1. cubic BAs (space group F-43m), O_i at the As-terminated core of the 90° Shockley partial, Burgers vector 1/6⟨112⟩, line along ⟨110⟩, glide plane (111), core structure: glide set, with the double-period reconstruction, one defect per 13.5 Å of line: r2SCAN shortest interatomic distance from O in the bulk crystal (charge state 0) 1.38 angstrom, net charge on the oxygen atom from Löwdin population analysis, for the bulk defect with total charge 0 -0.59 e, ΔV_rel (bulk, q = 0) 12.5 Å3
2. cubic GaAs (gallium arsenide) (space group F-43m), oxygen interstitial at the Ga-core Lomer edge dislocation, Burgers vector 1/2⟨110⟩, line along ⟨110⟩, glide plane (001), core structure: 5/7 ring, one defect per 16.0 Å of line: r2SCAN (remark: the crystal between the cell's cores is strongly sheared) shortest interatomic distance to O at the core in charge state 0 1.80 angstrom, Loewdin partial charge of the oxygen atom at the dislocation core, for overall defect charge 0 -0.74 e, separation between the most favourable binding site and the centre of the dislocation core in charge state 0 0.7 angstrom, excess Voronoi volume of its most stable site in the clean dislocation core, for charge state 0 -0.5 %
3. hexagonal GaN (gallium nitride) (space group P6_3mc), O interstitial at an a-type TED, Burgers vector 1/3⟨11-20⟩, line along [0001], glide plane (1-100), core structure: 8 ring, one defect per 10.4 Å of line: r2SCAN shortest interatomic distance to O at the core in charge state 0 1.84 angstrom, Loewdin partial charge of the oxygen atom at the dislocation core, for overall defect charge 0 -0.70 e, separation between the most favourable binding site and the centre of the dislocation core in charge state 0 3.1 angstrom, excess Voronoi volume of its most stable site in the clean dislocation core, for charge state 0 -1.7 %
4. AlN (space group P63mc), O on N's site at the threading edge (a-type) dislocation, Burgers vector 1/3⟨11-20⟩, line along [0001], glide plane (1-100), core structure: 4 ring, one defect per 10.0 Å of line: r2SCAN shortest interatomic distance to O at the core in charge state +1 1.76 angstrom, Loewdin partial charge of the oxygen atom at the dislocation core, for overall defect charge +1 -0.82 e, separation between the most favourable binding site and the centre of the dislocation core in charge state +1 2.2 angstrom, excess Voronoi volume of its most stable site in the clean dislocation core, for charge state +1 -3.2 %